First-principles data

1. Zr$_2$Al$_2$O$_7$ (amorphous), reaction Al-O + H2O → Al-OH + H-O of one molecule with one Al-O bond, at one 1.82 Å bond picked as typical, with the attacked Al bonded to 5 O, and the leaving O to 1 Al and 2 Zr at angles of 108° and 136° to the bond, in the product: r²SCAN+rVV10 (remark: a learned potential made the glass; other bonds change too; the attacked bond doesn't fully break) Bader charge of the attacked Al 2.52 e, Bader charge of the leaving O -1.40 e, Bader charge of the molecule's O -1.48 e, Bader charge of the transferred H 0.64 e
2. AlN (amorphous), reaction Al-N + H2 → Al-H + H-N of one molecule with one Al-N bond, at one 1.97 Å bond picked as typical, with the attacked Al bonded to 4 N, and the leaving N to 4 Al at angles of 89°, 107° and 112° to the bond, at the transition state: r²SCAN+rVV10 (remark: a learned potential made the glass; other bonds change too; leaves out any barrier to the bond's final parting) Bader charge of the attacked Al 2.41 e, Bader charge of the leaving N -2.13 e, Bader charge of the molecule's attacking H -0.60 e, Bader charge of the transferred H 0.25 e